DFT results

## C at the asymmetric 33.6° grain boundary (-2 -13 5)/(-3 -3 2) (Σ33) in bcc Mo, lowest arrangement found, 1.43 solute atoms per nm²
LAK + Landauer transport results
remark: the same calculation in r2SCAN missed its lab check on pure metals' clean boundaries
added area-specific resistance vs. the undoped boundary: 0.049 fΩ m²
ASR (area-specific resistance): 0.936 fΩ m²
average electron reflection coefficient, incident from the (-2 -13 5) grain: 52.6 %
average electron reflection coefficient, incident from the (-3 -3 2) grain: 52.1 %
area-normalized Landauer conductance: 0.5592 ×10¹⁵ S/m²

## P at the (11-21)[1-100] symmetric tilt grain boundary in hcp Ru, substituting for Ru, 2.39 solute atoms per nm²
r2SCAN + Landauer transport results
remark: this method missed its lab check on pure metals' clean boundaries; may not be converged
added area-specific resistance vs. the undoped boundary: 0.216 fΩ m²
ASR (area-specific resistance): 0.612 fΩ m²
average electron reflection coefficient: 49.0 %
area-normalized Landauer conductance: 0.7998 ×10¹⁵ S/m²